Calculated properties

crystal, space group, system, functional, remark, result
Cu₂GaAlO₂Se₂, C2, -, DFT-r2SCAN, without LO-TO splitting, highest-frequency Γ mode without LO–TO splitting 729 cm⁻¹
L12-ordered CrPt₃, -, +1.5% biaxial strain in the (110) plane, DFT-HSE06, -, frequency of the lowest Γ-point optical mode (negative values denote imaginary frequencies) 111.8 cm⁻¹